1. bare Si(100), with buckled dimers (p(2×2)) versus dried amorphous SiO2, with strained, exposed Si and 1.4 free OH per nm², initial uptake of (tert-butyl)phosphine with no inhibitor, precursor at 10 Pa: transition-state theory on r2SCAN+rVV10 (no better than guessing on published processes) (remark: this method missed its lab check on sticking probabilities; first steps on ideal surfaces, not a film's selectivity; one patch of a glass that a learned potential made; the limits are for a further step that takes 1 s or no time; the slab has a lower form; this approach missed its lab check on selectivity; uptake on bare Si may be too low) lower bound on log10 S at 400 °C (S being the uptake rate on bare Si divided by that on dried SiO2) 2.3, lower bound on log10 S at 500 °C (S being the uptake rate on bare Si divided by that on dried SiO2) 0.5, lower bound on log10 S at 600 °C (S being the uptake rate on bare Si divided by that on dried SiO2) -0.3, upper bound of the log10 uptake rate on bare silicon relative to dried SiO2 at 400 °C 7.8, upper bound of the log10 uptake rate on bare silicon relative to dried SiO2 at 500 °C 9.4, upper bound of the log10 uptake rate on bare silicon relative to dried SiO2 at 600 °C 10.3